First-principles data

W substituting for Ru at the Σ3 (112)[1-10] symmetric tilt grain boundary in CsCl-type RuAl, 1.15 at/nm² of solute
functional: RPBE
remark: not checked against measurements
lowest segregation energy relative to the same kind of site in bulk RuAl (negative if bound): -0.66 eV